Simulation summary

At the TASK on r2SCAN+rVV10 geometries level, the TiN/o-ZrO2/TiN stack in short circuit ((001)-oriented Pca2_1 film, Ti-terminated (111) electrodes) (8 cation planes thick, rock-salt TiN strained to fit the film, abrupt single-domain model, polarization counted from cubic fluorite, with 1 O added for each outermost cation at its top interface, at the top electrode) (remark: the same calculation in r2SCAN+rVV10 missed its lab check; includes any change in the interface's bonding) shows a Φn(P away from electrode) − Φn(P toward electrode) of 0.18 eV. According to PBEsol with a finer k-mesh on r2SCAN+rVV10 geometries, a ferroelectric o-phase (Pca21) Hf0.5Zr0.5O2 (001) layer between two grounded Pd (110) contacts (8 cation planes thick, ordered alloy, fcc Pd strained to fit the film, abrupt single-domain model, polarization counted from cubic fluorite) (remark: the same calculation in r2SCAN+rVV10 missed its lab check; an electrode reconstructed; includes any change in the interface's bonding) has a Φn(P away from electrode) − Φn(P toward electrode) of -0.49 eV.